{"formula": "InGaSSe", "sg": "P-6m2", "xc": "rVV10", "enthalpy of formation [eV/atom]": -0.58}
{"formula": "IrPtSi₂", "sg": "Pm", "xc": "PET-OMat-S (machine-learned potential)", "enthalpy of formation [eV/atom]": -0.72}
{"formula": "β-indium monoselenide", "xc": "rev-vdW-DF2", "enthalpy of formation [eV/atom]": -0.50, "observed": "InSe (rhombohedral, R3m): formation enthalpy -118 kJ/mol (298 K)"}
{"formula": "scandium aluminate (ScAlO₃)", "sg": "R32", "xc": "DFT-PBEsol", "enthalpy of formation [eV/atom]": -3.32}
{"formula": "BiYLi₂S₄", "sg": "C2/m", "xc": "PET-MAD-S 1.6+D3(BJ) (machine-learned potential)", "enthalpy of formation [eV/atom]": -1.59}
{"formula": "In4GaSb2As3", "sg": "R3m", "xc": "PET-MAD-S 1.6 (machine-learned potential)", "enthalpy of formation [eV/atom]": -0.28}
{"formula": "CdMg₂Ge₃O₆", "sg": "Cm", "xc": "DFT-PBE", "remark": "doubtful: it includes the strain energy of another functional's geometry", "enthalpy of formation [eV/atom]": -1.54}
{"formula": "ordered YIn₀.₅Ga₀.₅O₃", "sg": "P-6m2", "xc": "DFT-PBE", "enthalpy of formation [eV/atom]": -2.65}